DFT results

| Compound | Case | Functional | Remark | Result |
|---|---|---|---|---|
| Pca2_1 ZrO2 (001) slab in vacuum (12 cation layers) | polar c axis, bare surfaces, positive and negative faces defined by the polarization before relaxation | r²SCAN+rVV10 | this method missed its lab check; the film left that phase as it relaxed, and what it became depends on the search | percentage change from bulk in the separation of cation layers 1 and 2 (labelled from the positively polarised face) -10.5 %; percentage change from bulk in the separation of cation layers 2 and 3 (labelled from the positively polarised face) 12.1 %; percentage change from bulk in the separation of cation layers 3 and 4 (labelled from the positively polarised face) -8.8 %; percentage change from bulk in the separation of cation layers 4 and 5 (labelled from the positively polarised face) 11.9 %; percentage change from bulk in the separation of cation layers 5 and 6 (labelled from the positively polarised face) -8.5 %; percentage change from bulk in the separation of cation layers 6 and 7 (labelled from the positively polarised face) 11.9 % |
| antipolar o-HfO2 (100) film (Pbca, freestanding, 4 cation layers thick) | hkl relative to a 10.0 Å × 5.2 Å × 5.0 Å cell, unpassivated | r²SCAN+rVV10 | this method missed its lab check; it may have no barrier to the lower form; only metastable | percent change in the distance between cation planes 1 and 2 with respect to the bulk (counting inward from each surface and averaging the two) -2.4 %; percent change in the distance between cation planes 2 and 3 with respect to the bulk (counting inward from each surface and averaging the two) 0.4 % |